CaCuSn (space group P4/nmm), manganese on the copper site, 1 out of 8; PBEsol; D(E) averaged from about 0.4 eV below to about 0.4 eV above E_F: 0.481 states/eV per atom; DOS spin polarization near E_F: 6.35 %; net magnetic moment of the simulation cell (spin only): 3.123 Bohr magnetons; largest local magnetic moment (spin contribution): 3.357 Bohr magnetons
Li₅NBr₂ (space group Immm), neutral bromine interstitial, 40-atom supercell; HSE06 (remark: doubtful); calculated largest energy gap near the Fermi level: 1.609 eV
SrRuIrSi₂ (space group I4̄m2), (100) face, 10.4 Å thick; r2SCAN; γ_surf: 1.89 J/m^2
CaCdFe2Ge4O12 (space group C2); r2SCAN; DOS spin polarization near E_F: -87.51 %; largest local magnetic moment (spin contribution): 3.693 Bohr magnetons; energy of mixing ΔE_mix (reference states: CaFeGe₂O₆ and CdFeGe₂O₆, both in space group C2/c): -2.907 meV per atom
Mg5Pt2 (space group C2/c), (001) surface, 7.5 Å film; r2SCAN; calculated bandgap energy: 0.00 eV
Ta₅W₄Ru (space group P4/mmm), (110) face, 6.8 Å thick; rev-vdW-DF2 (remark: doubtful: it includes the strain energy of another functional's geometry); γ_surf: 3.28 J/m^2
MgMnP (space group P4/nmm), (100) face, 5.6 Å thick; HSEsol; D(E) averaged from about 0.2 eV below to about 0.2 eV above E_F: 0.137 states/eV per atom; DOS spin polarization near E_F: 55.45 %; largest local magnetic moment (spin contribution): 4.024 Bohr magnetons
Mn4FeCo3Al4 (space group I4mm); N12; average volume per atom: 11.2 Å³/atom
Ag₄Al₃ (space group R3m), (112̄0) face, 5.8 Å thick; LDA (remark: doubtful); D(E) averaged from about 0.2 eV below to about 0.2 eV above E_F: 0.265 states/eV per atom
Zr₂Sb (space group I4/mmm), (100) face, 6.1 Å thick; r2SCAN+SOC (remark: doubtful: it includes the strain energy of another functional's geometry); γ_surf: 1.58 J/m^2
HfSn₂S₃Se₃, neutral tin on the selenium site (next to 2 Hf and 1 Sn) in a sheet, 27-atom supercell; HISS (remark: doubtful); E_vac − E_VBM: 5.56 eV
La₃Sn₄Bi (space group I4/mcm), neutral tin on the bismuth site, 32-atom supercell; r2SCAN+rVV10; D(E) averaged from about 0.4 eV below to about 0.4 eV above E_F: 0.518 states/eV per atom